Calculated properties

When Mn replacing Fe in EuFe4P12 in Im-3 (1 in 8) is calculated with OFR2, the density of states N(E) averaged over approximately E_F ± 0.4 eV is 0.538 states/eV per atom, the spin polarisation near the Fermi level is 33.77 %, the net spin magnetization integrated over the cell is 14 μ_B and the highest spin moment of any atom is 6.173 μ_B.
We ran hybrid DFT (HSE06) on neutral Ga on the B site in Ga3BNP3 in Amm2 (48-atom cell, from the pure elements) (remark: doubtful: it includes the strain energy of another functional's geometry) and found that its E_form is -0.03 eV.
We ran r2SCAN+rVV10 on the (001) surface of AuCu3Al2 in I41/amd (23.0 Å film) and found that its surface energy is 2.02 J/m2.
When ScInMnSe3 in Cmcm is calculated with PBEsol+DMFT (remark: not the ground state), the highest long-lived on-site d-electron moment in the paramagnetic (PM) phase is 4.098 μ_B and the largest instantaneous d-shell moment m_inst is 4.179 μ_B.
We ran DFT (PBEsol) on Ca replacing Ti in alpha-TiCr2 (1 in 8) and found that its density of states N(E) averaged over approximately E_F ± 0.4 eV is 0.880 states/eV per atom.
We ran DFT (LDA) on the (100) surface of ScFeCo2Sb2 in Pmn21 (8.3 Å film) and found that its calculated band gap is 0.00 eV.
We ran DFT (r2SCAN) on MoAl5 in R32 and found that its density of states N(E) averaged over approximately E_F ± 0.4 eV is 0.248 states/eV per atom.
We ran r2SCAN+rVV10 on Ni replacing Se (site 2 of 3) in ZrSe3 in P21/m (1 in 24) (remark: doubtful: a label or description may not fit the structure that was computed) and found that its mean dopant–nearest-neighbour distance is 2.334 Å.
We ran hybrid DFT (HSE06) on Ba3SrHf2Se8 in Pm and found that its volume per atom is 33.2 Å^3/atom.
When the (100) surface of Ru4Ir4Ni in I4/mmm (8.0 Å film) is calculated with DFT (PBEsol), the surface energy is 3.46 J/m2.
We ran PBEsol+D3 on Ga6As5N in P31m (remark: doubtful: it includes the strain energy of another functional's geometry) and found that its mixing enthalpy with respect to P63mc GaN and P63mc GaAs is 66.86 meV atom⁻¹.
When a neutral Cd vacancy in defect chalcopyrite CdAl2S4 (35-atom cell, from the pure elements) is calculated with DFT (LDA) (remark: doubtful: it includes the strain energy of another functional's geometry), the E_form is 4.23 eV.